Computed values

Calculations on LiICl2 (space group P6_3/mmc, no. 194) with r2SCANh+SOC yield a calculated band gap of 1.4 eV.

With PBEsol, we obtain for InGaTe (space group P3m1, no. 156) a bulk modulus of 36 GPa.